Simulation summary

methylated amorphous SiO2 (a model of SiOCH), with 2.8 Si-CH3 and 1.4 OH per nm², carrying the product of O-H* + Mo(PhEt)2 → O-Mo(PhEt)(PhEt·H)*, H2 adsorbed, A = 1.45 nm² per cell | transition-state theory on HSE06-D3(BJ)//r²SCAN+rVV10 (remark: not checked against measurements; one patch of a glass that a learned potential made; the precursor's own reaction is doubtful; the slab may have a lower form) | log10 k<sub>des</sub> (k<sub>des</sub> in s⁻¹) for desorption of the intact molecule at 150 °C: 12.9 | log10 k<sub>des</sub> (k<sub>des</sub> in s⁻¹) for desorption of the intact molecule at 250 °C: 12.9 | log10 k<sub>des</sub> (k<sub>des</sub> in s⁻¹) for desorption of the intact molecule at 350 °C: 12.9 | log10 k<sub>des</sub> (k<sub>des</sub> in s⁻¹) for desorption of the intact molecule at 450 °C: 12.9
amorphous HfO<sub>2</sub> with 6.7 OH per 100 Å² of surface, tetrakis(dimethylamido)hafnium adsorbed on a full inhibitor layer of isopropanol (bound by iPrOH + OH* → C3H7O* + H2O; 5.0 per nm²), A = 1.19 nm² per cell | transition-state theory on optB88-vdW//r²SCAN+rVV10 (remark: not checked against measurements; one patch of a glass that a learned potential made; with estimated vibrations) | log10 k<sub>des</sub> (k<sub>des</sub> in s⁻¹) for desorption of the intact molecule at 150 °C: 8.6 | log10 k<sub>des</sub> (k<sub>des</sub> in s⁻¹) for desorption of the intact molecule at 250 °C: 10.6 | log10 k<sub>des</sub> (k<sub>des</sub> in s⁻¹) for desorption of the intact molecule at 350 °C: 11.9
Si(100)-(2×1), with one H on each dimer atom, carrying the product of Mo(cht)(CO)3 → Mo(cht)(CO)2* + CO, H2 adsorbed, A = 1.18 nm² per cell | transition-state theory on rev-vdW-DF2//r²SCAN+rVV10 (remark: not checked against measurements) | log10 k<sub>des</sub> (k<sub>des</sub> in s⁻¹) for desorption of the intact molecule at 150 °C: 12.5 | log10 k<sub>des</sub> (k<sub>des</sub> in s⁻¹) for desorption of the intact molecule at 250 °C: 12.5 | log10 k<sub>des</sub> (k<sub>des</sub> in s⁻¹) for desorption of the intact molecule at 350 °C: 12.4 | log10 k<sub>des</sub> (k<sub>des</sub> in s⁻¹) for desorption of the intact molecule at 450 °C: 12.4
TiN(100) (clean surface), dicobalt hexacarbonyl tert-butylacetylene adsorbed on a full inhibitor layer of aniline (bound by aniline → C6H6N* + ½ H2; 4.5 per nm²), less one molecule per cell,, A = 1.78 nm² per cell | transition-state theory on rev-vdW-DF2//r²SCAN+rVV10 (remark: not checked against measurements; with estimated vibrations) | log10 k<sub>des</sub> (k<sub>des</sub> in s⁻¹) for desorption of the intact molecule at 150 °C: 11.7
bare Cu(111) surface, H2 adsorbed on a full inhibitor layer of 1,3-dimethylimidazol-2-ylidene (bound by IMe → C5H7N2* + ½ H2; 3.4 per nm²), A = 1.48 nm² per cell | transition-state theory on rev-vdW-DF2//r²SCAN+rVV10 (remark: r2SCAN+rVV10 missed its lab check on layers' densities and losses) | log10 k<sub>des</sub> (k<sub>des</sub> in s⁻¹) for desorption of the intact molecule at 150 °C: 12.6 | log10 k<sub>des</sub> (k<sub>des</sub> in s⁻¹) for desorption of the intact molecule at 250 °C: 12.5 | log10 k<sub>des</sub> (k<sub>des</sub> in s⁻¹) for desorption of the intact molecule at 350 °C: 12.5 | log10 k<sub>des</sub> (k<sub>des</sub> in s⁻¹) for desorption of the intact molecule at 450 °C: 12.4
bare Ru(0001), tetrakis(dimethylamido)hafnium adsorbed on a full inhibitor layer of pentanenitrile (bound by BuCN → C5H8N* + ½ H2; 2.5 per nm²), 1.57 nm² cell | transition-state theory on rev-vdW-DF2//r²SCAN+rVV10 (remark: not checked against measurements; with estimated vibrations) | log10 k<sub>des</sub> (k<sub>des</sub> in s⁻¹) for desorption of the intact molecule at 150 °C: 12.3
β-Si<sub>3</sub>N<sub>4</sub>(0001) terminated with 6.0 Cl/nm² and 6.0 NH/nm², tetrakis(dimethylamido)hafnium adsorbed, A = 1.50 nm² per cell | transition-state theory on optB88-vdW//r²SCAN+rVV10 (remark: not checked against measurements) | log10 k<sub>des</sub> (k<sub>des</sub> in s⁻¹) for desorption of the intact molecule at 150 °C: 11.0 | log10 k<sub>des</sub> (k<sub>des</sub> in s⁻¹) for desorption of the intact molecule at 250 °C: 12.6
bare W(110) surface, tetrakis(dimethylamido)hafnium adsorbed on a full inhibitor layer of butanethiol (bound by BuSH → C4H9S* + ½ H2; 6.1 per nm²), less one molecule per cell,, A = 1.48 nm² per cell | transition-state theory on r²SCAN+rVV10 (remark: not checked against measurements; the reference layer relaxed to a lower form; with estimated vibrations) | log10 k<sub>des</sub> (k<sub>des</sub> in s⁻¹) for desorption of the intact molecule at 150 °C: 12.6
amorphous Al<sub>2</sub>O<sub>3</sub> with 7.2 OH per 100 Å² of surface, MoO2Cl2 adsorbed on a full inhibitor layer of octylphosphonic acid (bound by OctPO3H2 → OctPO3H2*; 4.5 per nm²), A = 1.11 nm² per cell | transition-state theory on HSE06-D3(BJ)//r²SCAN+rVV10 (remark: not checked against measurements; one patch of a glass that a learned potential made; the reference layer relaxed to a lower form; the slab has a lower form; with estimated vibrations) | log10 k<sub>des</sub> (k<sub>des</sub> in s⁻¹) for desorption of the intact molecule at 250 °C: 12.9
Si0.5Ge0.5(100), with OH on each dimer's Si and H on its Ge, on alternate sides of the row, bis(ethylcyclopentadienyl)ruthenium adsorbed on a full inhibitor layer of (dimethylamino)trimethylsilane (bound by SiMe3(NMe2) + H* → SiC3H9* + C2H7N; 3.3 per nm²), 1.22 nm² cell | transition-state theory on HSE06-D3(BJ)//r²SCAN+rVV10 (remark: not checked against measurements; one random arrangement of the alloy; with estimated vibrations) | log10 k<sub>des</sub> (k<sub>des</sub> in s⁻¹) for desorption of the intact molecule at 150 °C: 12.7
bare C54 TiSi<sub>2</sub>(001) surface, tetrakis(dimethylamido)hafnium adsorbed on a full inhibitor layer of 3-hexyne (bound by hexyne → C6H9* + H*; 2.6 per nm²), less one molecule per cell,, A = 1.57 nm² per cell | transition-state theory on rev-vdW-DF2//r²SCAN+rVV10 (remark: not checked against measurements; the slab has a lower form; with estimated vibrations) | log10 k<sub>des</sub> (k<sub>des</sub> in s⁻¹) for desorption of the intact molecule at 150 °C: 4.0 | log10 k<sub>des</sub> (k<sub>des</sub> in s⁻¹) for desorption of the intact molecule at 250 °C: 7.9 | log10 k<sub>des</sub> (k<sub>des</sub> in s⁻¹) for desorption of the intact molecule at 350 °C: 10.5